With PBEsol on rescaled r2SCAN geometries, we obtain for a free-standing 1.21 nm thick (010) film of PdSi (Pnma) (7 atomic layers, 300 K, current along [001]) (remark: not checked against measurements) a G_ball/W (ΔEF = -0.2 eV) of 5.23 G₀/nm, a G_ball/W (ΔEF = -0.1 eV) of 6.03 G₀/nm, a G_ball/W (ΔEF = +0.1 eV) of 5.97 G₀/nm and a G_ball/W (ΔEF = +0.2 eV) of 5.98 G₀/nm.
Calculations on a free-standing 1.1 nm thick (11-20) film of Co (P63/mmc) (9 atomic layers, 300 K, current along [0001]) with GGA-PBEsol (remark: not checked against measurements; a lower magnetic state may have been missed) yield a G_ball/W (ΔEF = -0.2 eV) of 14.1 G₀/nm, a G_ball/W (ΔEF = -0.1 eV) of 15.1 G₀/nm, a G_ball/W (ΔEF = +0.1 eV) of 15.8 G₀/nm and a G_ball/W (ΔEF = +0.2 eV) of 16.0 G₀/nm.
With PBEsol + non-self-consistent spin-orbit coupling on rescaled r2SCAN geometries, we obtain for a free-standing (010) nanofilm (thickness 3.96 nm) of ZrSi2 (zirconium disilicide) (No. 63) (26 atomic layers, both faces Si-terminated and cut 2.14 Å above the next Zr layer, 300 K, current along [100]) (remark: not checked against measurements) a ballistic conductance divided by width (Gb/W) of 16.5 G₀/nm, a ballistic electrical conductance divided by cross-section area of 0.325 ×10¹⁵ S/m², a ratio of ballistic conductance per cross-sectional area to that of the bulk of 0.957 and a σ/σ_bulk (same constant τ) of 0.776.
Calculations on a free-standing (112) nanofilm (thickness 2.97 nm) of Al3Ti (titanium trialuminide) (No. 139) (D022 structure, 13 atomic layers, 300 K, current along [1-10]) with PBEsol on rescaled r2SCAN geometries (remark: not checked against measurements; functionals differ widely on its moments) yield a ballistic conductance divided by width (Gb/W) of 12.4 G₀/nm, a ballistic electrical conductance divided by cross-section area of 0.325 ×10¹⁵ S/m², a ratio of ballistic conductance per cross-sectional area to that of the bulk of 0.663 and a σ/σ_bulk (same constant τ) of 0.404.
Calculations on a free-standing 0.68 nm thick (112) film of NbAs (I41md) (6 atomic layers, unlike faces with the top one Nb-terminated, with 3.2 O atoms/nm² adsorbed in an ordered layer on the top face, 300 K, current along [1-10]) with RPBE on rescaled r2SCAN geometries (remark: not checked against measurements; functionals differ widely on its moments; another spin state competes) yield a ballistic conductance divided by width (Gb/W) of 1.64 G₀/nm, a ballistic electrical conductance divided by cross-section area of 0.186 ×10¹⁵ S/m², a ratio of ballistic conductance per cross-sectional area to that of the bulk of 3.08, a σ/σ_bulk (same constant τ) of 0.844 and a majority-spin ballistic conductance fraction G_maj/(G_maj + G_min) of 48 %.
With r²SCAN, we obtain for a free-standing (100) nanofilm (thickness 1.1 nm) of CoSi (cobalt monosilicide) (No. 198) (20 atomic layers, both faces Co/Si-terminated and cut 0.87 Å above the next Co/Si layer, with 5.2 Cl atoms/nm² adsorbed in an ordered layer on the top face, 300 K, current along the less conductive in-plane <100> axis) (remark: not checked against measurements; magnetic here, unlike the bulk, perhaps spuriously; functionals differ widely on its moments) a G_ball/W (ΔEF = -0.2 eV) of 2.93 G₀/nm, a G_ball/W (ΔEF = -0.1 eV) of 2.29 G₀/nm, a G_ball/W (ΔEF = +0.1 eV) of 2.06 G₀/nm and a G_ball/W (ΔEF = +0.2 eV) of 2.19 G₀/nm.
Calculations on a free-standing (0001) nanofilm (thickness 2.06 nm) of Al3Pd2 (No. 164) (20 atomic layers, both faces Al-terminated and cut 1.02 Å above the next Pd layer, 300 K, current along [1-100]) with PBEsol + non-self-consistent spin-orbit coupling on rescaled r2SCAN geometries (remark: not checked against measurements) yield a ballistic conductance divided by width (Gb/W) of 14.0 G₀/nm, a ballistic electrical conductance divided by cross-section area of 0.526 ×10¹⁵ S/m², a ratio of ballistic conductance per cross-sectional area to that of the bulk of 0.929 and a σ/σ_bulk (same constant τ) of 0.968.
Calculations on a free-standing (111) nanofilm (thickness 0.38 nm) of TaN (tantalum mononitride) (No. 225) (3 atomic layers, both faces Ta-terminated, 300 K, current along [1-21]) with RPBE on rescaled r2SCAN geometries (remark: not checked against measurements) yield a ballistic conductance divided by width (Gb/W) of 5.40 G₀/nm, a ballistic electrical conductance divided by cross-section area of 1.09 ×10¹⁵ S/m², a ratio of ballistic conductance per cross-sectional area to that of the bulk of 0.670 and a σ/σ_bulk (same constant τ) of 0.425.
With r²SCAN, we obtain for a free-standing (101) nanofilm (thickness 1.86 nm) of Al3Ru2 (No. 139) (31 atomic layers, both faces Al-terminated and cut 0.58 Å above the next Al layer, 300 K, current along [1-1-1]) (remark: not checked against measurements) a ballistic conductance divided by width (Gb/W) of 6.38 G₀/nm, a ballistic electrical conductance divided by cross-section area of 0.265 ×10¹⁵ S/m², a ratio of ballistic conductance per cross-sectional area to that of the bulk of 0.811 and a σ/σ_bulk (same constant τ) of 0.547.
Calculations on a free-standing (0001) nanofilm (thickness 2.45 nm) of Ta2N (ditantalum nitride) (No. 164) (15 atomic layers, both faces Ta-terminated and cut 1.26 Å above the next N layer, 300 K, current along [1-100]) with PBEsol on rescaled r2SCAN geometries (remark: not checked against measurements) yield a G_ball/W (ΔEF = -0.2 eV) of 20.9 G₀/nm, a G_ball/W (ΔEF = -0.1 eV) of 19.5 G₀/nm, a G_ball/W (ΔEF = +0.1 eV) of 17.1 G₀/nm and a G_ball/W (ΔEF = +0.2 eV) of 17.1 G₀/nm.